Formula	Space group	Method	net magnetic moment μ [μB per atom]
FMn$_6$O$_{11}$	P1	r2SCAN+U	0.0